Calculated properties

a-SiN:H ([H] = 20 at.%, cell composition Si44N62H26), reaction Si-N + H2 → Si-H + H-N of one molecule with one Si-N bond, for cleavage of one 1.88 Å bond selected for a low transition-state energy, where the attacked Si has 4 N neighbors and the departing N has 3 Si neighbors, with angles of 119° and 129° to the bond at that N
functional: r²SCAN on r²SCAN+rVV10 geometries
remark: not checked against measurements; the glass is a bond-switching model; counted from a lower form of the glass
ΔE(free molecule + empty glass → pre-reaction complex): 0.40 eV

a-Si2N2O, reaction Si-O + HF → Si-F + H-O of one molecule with one Si-O bond, for one 1.63 Å Si–O bond selected for low transition-state energy, attacked Si coordinated by 3 O and 1 N, leaving O by 2 Si, Si–O–Si angle 120°
functional: rev-vdW-DF2 on r²SCAN+rVV10 geometries
remark: not checked against measurements; a learned potential made the glass
ΔE(free molecule + empty glass → pre-reaction complex): -0.53 eV

a-SiO2, reaction Si-O + CH3OH → Si-OCH3 + H-O of one molecule with one Si-O bond, for cleavage of one 1.63 Å bond selected for a low transition-state energy, where the attacked Si has 4 O neighbors and the departing O has 2 Si neighbors, with an Si–O–Si angle of 125°
functional: r²SCAN on r²SCAN+rVV10 geometries
remark: not checked against measurements; a learned potential made the glass
ΔE(free molecule + empty glass → pre-reaction complex): 0.10 eV

Si36N22C28H54 model of a-SiCN:H at 39 at% H, reaction Si-H + NH3 → Si-NH2 + H2 of one molecule with one Si-H bond, one representative 1.49 Å bond, attacked Si coordinated by 2 H and 2 C, leaving H by 1 Si
functional: PBE0-D3(BJ) on r²SCAN+rVV10 geometries
remark: not checked against measurements; the glass is a bond-switching model; includes a lasting rearrangement of the glass
ΔE(free molecule + empty glass → pre-reaction complex): -0.25 eV